Within PBEsol (partly with r²SCAN force constants) + T-matrix and Boltzmann transport, a scandium substitutional on carbon (Sc_C) in zinc-blende carborundum (charge state +1, off-site Sc (interstitial–vacancy-like), free-carrier scattering neglected, defect concentration 1×10²⁰ cm⁻³) (remark: the same calculation in r2SCAN missed its lab check on dopants that give free carriers; the defect's scattering is probably a little low; may not be converged in the phonon mesh; from a small supercell, whose images affect the defect strongly) is found to have a κ_lat at 300 K with boundary scattering (L = 20 nm) of 23.6 W m-1 K-1, a κ_lat at 300 K with boundary scattering (L = 100 nm) of 44.0 W m-1 K-1 and a κ_lat at 300 K with boundary scattering (L = 1000 nm) of 73.8 W m-1 K-1.